* Pb6SSe2Te3 (C2/m): PET-OMAD-S (machine-learned potential) lowest Γ-point phonon frequency excluding acoustic modes (imaginary reported as negative) 32.81 cm^-1
* InGaAlP3 (indium gallium aluminum phosphide) (P3m1): PET-MAD-S 1.6 (machine-learned potential) lowest Γ-point phonon frequency excluding acoustic modes (imaginary reported as negative) 58.11 cm^-1
* ZnCd3Se2Te2 (P3m1), -4.5% uniaxial strain along [0001], other dimensions held: SevenNet-0 (machine-learned potential) lowest Γ-point phonon frequency excluding acoustic modes (imaginary reported as negative) 20.63 cm^-1
* GaBP2 (R3m): PBEsol lowest Γ-point phonon frequency excluding acoustic modes (imaginary reported as negative) 123.7 cm^-1
* SrNb2O6 (strontium niobium oxide) (P4/mmm): MACE-MPA-0 (machine-learned potential) lowest Γ-point phonon frequency excluding acoustic modes (imaginary reported as negative) -142.4 cm^-1
* zinc-blende ZnS, +1.5% biaxial strain in the (110) plane: PBEsol lowest Γ-point phonon frequency excluding acoustic modes (imaginary reported as negative) 266.7 cm^-1, one-third of the trace of the high-frequency dielectric tensor 6.082, long-wavelength index of refraction (isotropic average) 2.466; vs measured: unstrained ZnS (sphalerite, F-43m): refractive index 2.35 (at 589 nm); unstrained ZnS (zincblende, F-43m): electronic permittivity 5
* Sn2CGe (R3m): PBE lowest Γ-point phonon frequency excluding acoustic modes (imaginary reported as negative) 56.35 cm^-1
* rock-salt ZrN (Fm-3m), +3% biaxial strain in the (001) plane, other dimensions held: PET-OMAD-S (machine-learned potential) lowest Γ-point phonon frequency excluding acoustic modes (imaginary reported as negative) 425.2 cm^-1
* GaIn3Se2S2 (P3m1): PET-OMat-S+D3(BJ) (machine-learned potential) lowest Γ-point phonon frequency excluding acoustic modes (imaginary reported as negative) 19.25 cm^-1
* rutile-type ZrO2: MACE-MPA-0 (machine-learned potential) lowest Γ-point phonon frequency excluding acoustic modes (imaginary reported as negative) 112.9 cm^-1
* TaLi2AsO6 (R-3): PBEsol lowest Γ-point phonon frequency excluding acoustic modes (imaginary reported as negative) 85.29 cm^-1
* KInBr2 (potassium indium bromide) (P-3m1): PBEsol lowest Γ-point phonon frequency excluding acoustic modes (imaginary reported as negative) 38.84 cm^-1